| Compound | Symmetry | Theory | Enthalpy of formation [eV per atom] |
|---|---|---|---|
| CaMo | No. 63 | r2SCAN | 0.07 |
| MgNTi3 | No. 221 | r2SCAN | -0.78 |
| AuIn2Zr2 | No. 43 | r2SCAN | -0.43 |
| niobium dioxide fluoride (NbO2F) | No. 9 | r2SCAN | -2.96 |
| Tl2Ti4O9 | C2/m | r2SCAN+rVV10 | -2.87 |
| BiMoS3 | No. 4 | r2SCAN+rVV10 | -0.66 |
| NiCr3O6 | R-3m | r2SCAN+U | -1.82 |
| AuHf4Os3 | No. 229 | r2SCAN | -0.62 |